Calculated properties

Task: estimate the SCAN+rVV10 result for tetragonal Al2SiS (space group I-42d).
Answer: computed smallest direct gap 1.783 eV

Q: What does HSE03 give for the (010) surface plane of monoclinic CdCu2GeS3Se (space group Cm) (3.9 Å film)?
A: The computed smallest direct gap is 2.709 eV.